First-principles data

1. amorphous In-Ga oxide (In:Ga = 3:1), O atom (bonded to 2 In and 1 Ga at 1.85 to 2.20 Å), defect-free, quenched sample 3: r2SCAN meta-GGA (remark: such values missed their lab check; a learned potential made the glass) ¹⁷O quadrupole coupling constant (C_Q) 4.83 MHz, quadrupolar asymmetry 0.58
2. a-InGaZnO (In:Ga:Zn = 1:2:1), O atom (bonded to 1 Ga and 3 Zn; 3.53 Å from the defect) at an O vacancy (charge +2; the missing O was bonded to 1 In, 2 Ga and 1 Zn; nearest metals Ga at 2.4 Å, Zn at 2.5 Å, In at 2.5 Å, Ga at 2.8 Å and Ga at 3.6 Å): HSE06 on r2SCAN geometries (remark: such values missed their lab check; a learned potential made the glass) ¹⁷O quadrupole coupling constant (C_Q) -3.10 MHz
3. low-density non-crystalline InGaZnO4 (mass density 5.53 g/cm³), O atom (bonded to 1 In and 2 Ga at 1.83 to 2.08 Å), defect-free, quenched sample 8: r2SCAN meta-GGA (remark: such values missed their lab check; a learned potential made the glass) ¹⁷O quadrupole coupling constant (C_Q) 4.77 MHz, quadrupolar asymmetry 0.20
4. In2O3 with an amorphous structure, O atom (bonded to 4 In; 3.98 Å from the defect) at interstitial H (charge +1; as a hydroxyl; nearest metals In at 2.7 Å, In at 2.8 Å, In at 3.1 Å, In at 3.2 Å and In at 3.2 Å): HSE06 on r2SCAN geometries (remark: such values missed their lab check; a learned potential made the glass; includes a lasting rearrangement of the glass) ¹⁷O quadrupole coupling constant (C_Q) -2.26 MHz
5. amorphous In-Ga-Zn oxide (In:Ga:Zn = 2:1:3), O atom (neighbours Zn at 1.94 Å (which has 4 O), Zn at 1.99 Å (4 O), In at 2.10 Å (6 O), In at 2.25 Å (5 O); 2.75 Å from the defect) at an O vacancy holding one H (charge -1; as H on metal; the missing O was bonded to 2 In and 1 Zn; nearest metals Zn at 1.8 Å, In at 2.1 Å, In at 2.3 Å, In at 3.3 Å and In at 3.4 Å): HSE06 on r2SCAN geometries (remark: such values missed their lab check; a learned potential made the glass; metals trap two of the electrons, and in HSE06 such forms are almost never as stable as charge +1; includes a lasting rearrangement of the glass) ¹⁷O quadrupole coupling constant (C_Q) -2.30 MHz, quadrupolar asymmetry 0.37
6. a-InGaZnO (In:Ga:Zn = 1:3:6), O atom (bonded to 1 Ga and 3 Zn; 2.99 Å from the defect) at an O vacancy holding two H (charge 0; as two H on metals; the missing O was bonded to 1 Ga and 3 Zn; nearest metals Ga at 1.9 Å, Zn at 2.0 Å, Zn at 2.0 Å, Zn at 2.3 Å and Ga at 3.4 Å): HSE06 on r2SCAN geometries (remark: such values missed their lab check; a learned potential made the glass) ¹⁷O quadrupole coupling constant (C_Q) -2.89 MHz
7. a-InGaZnO (In:Ga:Zn = 3:1:2), O atom (neighbours In at 2.07 Å (which has 5 O), In at 2.08 Å (4 O), In at 2.19 Å (6 O); 2.3 Å from the defect) at an O vacancy holding one H (charge +1; as H on metal; the missing O was bonded to 2 In and 1 Ga; nearest metals Ga at 1.8 Å, In at 2.2 Å, In at 2.4 Å, Ga at 3.4 Å and Zn at 3.5 Å): HSE06 on r2SCAN geometries (remark: such values missed their lab check; a learned potential made the glass) ¹⁷O quadrupole coupling constant (C_Q) 5.42 MHz, quadrupolar asymmetry 0.30
8. a-InGaZnO (In:Ga:Zn = 1:3:2), O atom (bonded to 2 Ga and 1 Zn at 1.83 to 2.21 Å), defect-free, quenched sample 2: r2SCAN with semicore states (remark: such values missed their lab check; a learned potential made the glass) ¹⁷O quadrupole coupling constant (C_Q) 4.46 MHz